Calculated properties

Task: estimate the DFT-PBE result for the (11-20) surface plane of ordered CdSe0.2Te0.8 [R3m] (4.6 Å thin film).
Answer: surface energy 0.16 J/m2